{"compound": "ZrSnS3Se", "space_group": "P1", "system": "W substituting for Sn (5-fold site), 1 in 4", "method": "rev-vdW-DF2", "near-Fermi-level density of states (DOS, window half-width ≈ 0.4 eV) [states/eV per atom]": 0.175}
{"compound": "CuNiZr4", "space_group": "I422", "method": "HSE06 hybrid DFT", "near-Fermi-level density of states (DOS, window half-width ≈ 0.4 eV) [states/eV per atom]": 0.849}
{"compound": "Au3Cu", "space_group": "Pm-3m", "system": "Ta substituting for Cu, 1 in 8", "method": "HSE06 hybrid DFT", "near-Fermi-level density of states (DOS, window half-width ≈ 0.4 eV) [states/eV per atom]": 0.346}
{"compound": "Zr2Te", "space_group": "C2/m", "system": "neutral Zr vacancy (next to 5 Te and 8 Zr), 36-atom cell", "method": "r2SCAN meta-GGA", "near-Fermi-level density of states (DOS, window half-width ≈ 0.4 eV) [states/eV per atom]": 0.735}
{"compound": "Al2Pt2FeMnTi2", "space_group": "P-4m2", "system": "neutral antisite Ti on the Fe sublattice, simulation box of 32 atoms", "method": "DFT (PBEsol)", "remark": "doubtful", "near-Fermi-level density of states (DOS, window half-width ≈ 0.4 eV) [states/eV per atom]": 0.596, "spin polarization near EF [%]": -4.19, "net magnetic moment of the simulation cell (spin only) [μB]": 4.95, "maximum local spin moment [μB]": 1.432}
{"compound": "Ga5ZnO8", "space_group": "I-4m2", "system": "neutral vacant Ga site (6-fold site), simulation box of 28 atoms", "method": "HSE12s", "near-Fermi-level density of states (DOS, window half-width ≈ 0.4 eV) [states/eV per atom]": 0.253}
{"compound": "CoZrScGe2", "space_group": "C2/m", "system": "neutral antisite Co on the Sc sublattice, simulation box of 30 atoms", "method": "DFT (PBEsol)", "near-Fermi-level density of states (DOS, window half-width ≈ 0.4 eV) [states/eV per atom]": 0.672, "spin polarization near EF [%]": -6.04, "net magnetic moment of the simulation cell (spin only) [μB]": 1.798, "maximum local spin moment [μB]": 1.354}
{"compound": "VMo3S7Te", "space_group": "Pm", "system": "Sb-on-S substitution (site 7 of 7), 1/14 substitution", "method": "HSE06+D3(BJ)", "near-Fermi-level density of states (DOS, window half-width ≈ 0.4 eV) [states/eV per atom]": 0.202}